PBEsol (partly with r²SCAN force constants) + T-matrix and Boltzmann transport predicts that a vanadium-on-C substitution in 4H-silicon carbide (neutral defect with 3 unpaired electrons at the C k site of the 4H polytype, off-site V after relaxation (similar to a vacancy–interstitial pair), isotropic average) (remark: the same calculation in r2SCAN missed its lab check; leaves out scattering by the defect's spin or reorientation; from a small supercell, whose images affect the defect strongly) has a lattice thermal conductivity κL (300 K, 1e17 defects/cm³) of 423 W/m-K, a lattice thermal conductivity at room temperature for a defect concentration of 1 × 10¹⁸ cm⁻³ of 404 W/m-K, a κL at room temperature with 1 × 10¹⁹ defects/cm³ of 308 W/m-K and a kph (300 K, defect conc. 1e20 cm⁻³) of 155 W/m-K.
DFT (r2SCAN) gives interstitial Si in ZnInGaO4 in R3m (remark: the guest may have taken a host atom's site; this charge state isn't settled) a nearest-neighbour Si–O distance, charge state +4 of 1.63 Å and a nearest-neighbour Si–O distance, charge state +3 of 1.65 Å.
HSE06-D3(BJ)//r²SCAN+rVV10 predicts that the reaction PH3 → PH2* + H* on amorphous Al2O3 surface with an OH density of 7.2 nm⁻² (simulation cell cross-section 1.11 nm²) (remark: not checked against measurements; one patch of a glass that a learned potential made; the slab has a lower form) has an energy change from isolated reactants to adsorbed products, surface annealed of 1.29 eV.
r²SCAN+rVV10 predicts that the band of the O-H stretch of OH bonded to Si (2 modes per cell) at the reacting site before the step Hf-O-H* + ZrCl4 → Hf-O-ZrCl3* + HCl (earlier: HfCl4 binds at O-H and loses Cl as HCl, then H2O replaces the grafted group's Cl with OH, releasing HCl (three times)) on (101)-oriented alpha-cristobalite SiO2 with 4.9 Q3 Si-OH surface sites per nm² (supercell cross-section 1.6 nm²) (remark: not checked against measurements) has an infrared intensity per cell for polarization perpendicular to the surface of 8.9 km/mol.